Calculated properties

crystal & case & functional & remark & result \\
\hline
Si(111) surface terminated by one H per top-layer Si, after replacement of 5.2 per nm² of the H by F & one impact of a neutral 50 eV Ar atom, incident along the surface normal, on a trajectory passing 1.28 Å from the F atom 1.6 Å above the top and 1.25 Å from the Si atom 0.1 Å below the top, substrate at 0 K & r2SCAN molecular dynamics & one trajectory, not a mean & Ar projectile depth at deepest penetration (from the topmost host atom, positive downward) 5.69 Å; projectile–F d$_{min}$ over the whole run 1.63 Å; projectile–H d$_{min}$ over the whole run 2.64 Å; projectile–Si d$_{min}$ over the whole run 1.64 Å; energy of the most energetic Si recoil in the target 8.06 eV; energy of the most energetic F recoil in the target 8.29 eV \\
fluorinated monoclinic HfO2(-111), with 18.3 F per nm², after adding 3.1 HF per nm² & one impact of a neutral 25 eV Ar atom, along the normal, straight-in line passing 1.60 Å from F (z = −2.5 Å) and 0.76 Å from F (z = −3.6 Å), z from the top, slab at 0 K & r2SCAN molecular dynamics & one trajectory, not a mean & Ar projectile depth at deepest penetration (from the topmost host atom, positive downward) 3.62 Å; projectile–F d$_{min}$ over the whole run 1.63 Å; projectile–H d$_{min}$ over the whole run 1.71 Å; projectile–Hf d$_{min}$ over the whole run 2.22 Å; projectile–O d$_{min}$ over the whole run 2.55 Å \\